Simulation summary

When CuZr2As4 in P-4m2, No. 115 is calculated with HISS, the calculated energy gap is 0.0 eV.